DFT results

LaMgOsSi$_2$ (#129) was studied in GGA-PBE, where its volume equals 20.1 Å³/atom.

Rb$_3$Lu$_3$Te$_2$S$_4$ (#164) was studied in HSE, where its calculated least direct gap equals 1.82 eV.

Th$_4$N$_4$Se$_3$ (#38) was studied in r²SCAN, where its calculated least direct gap equals 1.72 eV.

Co$_2$Be$_7$Si$_2$ (#6) was studied in r²SCAN, where its magnetic moment equals 0.00 μB/atom.